Calculated properties

SnGeSeTe (P3m1, #156), neutral Ge self-interstitial, relative to the pure elements, supercell of 48 atoms
functional: PET-MAD-S 1.6 (machine-learned potential)
remark: doubtful: the cells may differ in a second way, such as a distortion that only some of them made, so their differences needn't come from the stated change
E_f: 1.92 eV

V₂Pd₉Bi intermetallic (P4/mmm, #123), neutral Pd vacancy (site 1 of 4), relative to the pure elements, supercell of 24 atoms
functional: r²SCAN
E_f: 0.72 eV

Hf₆RhSn₂ intermetallic (P6̄2m, #189), neutral Sn vacancy, relative to the pure elements, supercell of 27 atoms
functional: GGA-PBEsol
E_f: 3.56 eV

Rb₂TiBrI₅ (I4mm, #107), neutral Ti vacancy, relative to the pure elements, supercell of 36 atoms
functional: HSE
remark: doubtful: the cell's symmetry or starting geometry may have kept it from a lower structure
E_f: 5.45 eV

L12 MgPt₃, neutral Mg vacancy, supercell size: 32 atoms, chemical potential limit: Pt-rich
functional: PET-OMat-S (machine-learned potential)
E_f: 0.70 eV

Sr₄CaAl₉ intermetallic (R3̄m, #166), neutral Ca on the Sr site (14-fold site), relative to the pure elements, supercell of 28 atoms
functional: MACE-MPA-0 (machine-learned potential)
E_f: -0.09 eV

scandium nickel bismuth antimonide (Sc₂Ni₂BiSb) (R3m, #160), neutral Ni on the Sc site (10-fold site), relative to the pure elements, supercell of 24 atoms
functional: PET-OMat-S (machine-learned potential)
E_f: 3.05 eV

Ti2MnPt2PdAl2 (P-4m2), neutral Al vacancy, 32-atom cell, from the pure elements
functional: PET-MAD-S 1.6 (machine-learned potential)
remark: doubtful: it relaxed to a cell whose proportions differ from the given one's by over 8%
E_f: 2.69 eV

BaIrGa₂ intermetallic (P6₃/mmc, #194), neutral interstitial H atom, relative to the pure elements, supercell of 32 atoms
functional: optB88-vdW
remark: doubtful: it includes the strain energy of another functional's geometry
E_f: -0.45 eV

Pd₂Te₂SeS (P2₁, #4), neutral S on the Te site (site 1 of 2), relative to the pure elements, supercell of 24 atoms
functional: optB88-vdW
remark: doubtful: it includes the strain energy of another functional's geometry
E_f: -0.56 eV

CdSiAsP (I2₁2₁2₁, #24), neutral P vacancy, relative to the pure elements, supercell of 32 atoms
functional: SevenNet-l3i5 (machine-learned potential)
E_f: 2.00 eV

lithium niobium iron oxide (Li₄NbFe₃O₁₂) (P2, #3), neutral Fe vacancy (site 3 of 3), relative to the pure elements, supercell of 40 atoms
functional: GGA-PBEsol
remark: not the ground state
E_f: 8.91 eV

In5Bi (R32), neutral O interstitial, 24-atom cell, In-rich
functional: HSE
remark: doubtful: it includes the strain energy of another functional's geometry
E_f: -1.53 eV

titanium niobium tantalum carbide (TiNb₄TaC₆) (P1, #1), neutral C vacancy (next to 4 Nb and 2 Ta), relative to the pure elements, supercell of 36 atoms
functional: DFT-LDA
remark: doubtful: it includes the strain energy of another functional's geometry
E_f: 0.39 eV

zirconium titanium vanadium silicide (Zr₃Ti₃V₄Si₆) (Amm2, #38), neutral Si vacancy (next to 2 Si, 2 Ti, 4 V and 3 Zr), relative to the pure elements, supercell of 32 atoms
functional: MACE-MPA-0 (machine-learned potential)
E_f: 3.51 eV

Ti2Ir6B (Fm-3m), neutral B vacancy, 36-atom cell, from the pure elements
functional: MACE-MPA-0 (machine-learned potential)
E_f: 0.68 eV

BaMg₂Au₂ intermetallic (I4/mmm, #139), neutral Au self-interstitial, relative to the pure elements, supercell of 25 atoms
functional: r2SCAN+D4
remark: doubtful: it includes the strain energy of another functional's geometry
E_f: 0.70 eV

YCuIn5 (P4/mmm), neutral Y interstitial, 28-atom cell, from the pure elements
functional: PET-MAD-S 1.6 (machine-learned potential)
E_f: -1.02 eV

LaCoPoO₆ (P312, #149), neutral O vacancy, relative to the pure elements, supercell of 27 atoms
functional: r²SCAN
E_f: 2.10 eV

KB2TaO6 (Pmn21), neutral K vacancy, 40-atom cell, from the pure elements
functional: AM05
remark: doubtful: it includes the strain energy of another functional's geometry
E_f: 4.83 eV

BaAu2GaAl (I-4m2), neutral H interstitial, 25-atom cell, from the pure elements
functional: r2SCAN+SOC
remark: doubtful: it includes the strain energy of another functional's geometry
E_f: -0.25 eV

ScGe3 (Cmcm), neutral Ge vacancy (site 2 of 3), 32-atom cell, Ge-rich
functional: GGA-PBEsol
E_f: 1.48 eV

Cu2ZnI4 (I-42m), neutral I vacancy, 35-atom cell, from the pure elements
functional: r2SCAN+D3(BJ)-ATM
E_f: 3.56 eV

Sc6RuBi2 (P-62m), neutral H interstitial, 27-atom cell, from the pure elements
functional: r²SCAN
E_f: -0.87 eV

titanium copper sulfide (TiCu₃S₄) (I4̄2m, #121), neutral S on the Ti site, relative to the pure elements, supercell of 32 atoms
functional: r²SCAN
E_f: 5.38 eV

MgCd5STe5 (P3m1), neutral Te vacancy (site 4 of 5), 36-atom cell, from the pure elements
functional: DFT-LDA
remark: doubtful: it includes the strain energy of another functional's geometry
E_f: 3.40 eV

Y₂NiAl₈ intermetallic (P4/mmm, #123), neutral Ni on the Al site (site 3 of 3), relative to the pure elements, supercell of 33 atoms
functional: HSE
remark: doubtful: it includes the strain energy of another functional's geometry
E_f: 0.33 eV

indium gallium aluminum arsenide (InGaAl₄As₆) (P3m1, #156), neutral Al on the As site (site 2 of 6), relative to the pure elements, supercell of 48 atoms
functional: DFT-LDA
remark: doubtful: it includes the strain energy of another functional's geometry
E_f: 3.18 eV

Hf2Zr5C7 (R-3m), neutral C vacancy (site 3 of 4), 42-atom cell, from the pure elements
functional: r2SCAN+SOC
remark: doubtful: it includes the strain energy of another functional's geometry
E_f: 1.21 eV

TaPt₁₂Al₃ intermetallic (P4/mmm, #123), neutral Pt on the Al site (site 2 of 2), relative to the pure elements, supercell of 32 atoms
functional: r²SCAN
E_f: 3.08 eV

cesium magnesium thallium fluoride (CsMgTlF₄) (I4mm, #107), neutral Tl on the Cs site, relative to the pure elements, supercell of 35 atoms
functional: BLYP
remark: doubtful: it includes the strain energy of another functional's geometry
E_f: 1.67 eV

NaGeBiTe₃ (P3m1, #156), neutral Ge self-interstitial, relative to the pure elements, supercell of 24 atoms
functional: HSE
remark: doubtful: it includes the strain energy of another functional's geometry
E_f: 2.80 eV